Computed values

crystal; symmetry; functional; volume [Å³ per atom]
SnPdMg; Pnma; r²SCAN; 19.6